First-principles data

crystal & symmetry & method & result \\
\hline
PtCsFrH$_2$ & P4/mmm & DFT (r2SCAN) & formation energy -0.37 eV/atom \\
VNbCr$_2$O$_8$ & P2/m & DFT (PBEsol) & net magnetic moment 0.50 μB/atom \\